compound, theory, remark, result
Pt monomer at a close-packed step on V(110), RPBE, the same calculation in r2SCAN+rVV10 missed its lab check on barriers, "barrier to adatom hopping along the ascending step edge, on the lower terrace side 0.421 eV; excess energy of the hop-down transition state over the terrace-hop transition state 0.875 eV; ESB for descent by exchange (descent transition state relative to terrace transition state) 0.073 eV"
"Ni/Zn(0001) (single adatom, B step, triangular microfacet)", DFT (PBEsol), "the same calculation in r2SCAN+rVV10 missed its lab check on barriers; the adatom is metastable, as it's lower once it enters or rearranges the surface", "barrier to adatom hopping along the ascending step edge, on the lower terrace side 0.194 eV"
"Bi/Ir(111) (single adatom, B step, triangular microfacet)", r2SCAN+rVV10, this method missed its lab check on barriers, "barrier to adatom hopping along the ascending step edge, on the lower terrace side 0.622 eV"
"a single Al adatom at a B step (with a triangular microfacet), with Co in every second site of its edge, of Al(111)", DFT (PBEsol), "the same calculation in r2SCAN+rVV10 missed its lab check on barriers; the adatom is metastable, as it's lower once it enters or rearranges the surface; the adatom is partly embedded, or the surface buckles under it; the clean slab's structure differs between functionals; the added element's arrangement is assumed", "barrier to adatom hopping along the ascending step edge, on the lower terrace side 0.898 eV"
"Pt/Ru(0001) (single adatom, B step, triangular microfacet)", r2SCAN+rVV10, this method missed its lab check on barriers; the slab's magnetism may be an artefact, "barrier to adatom hopping along the ascending step edge, on the lower terrace side 0.702 eV"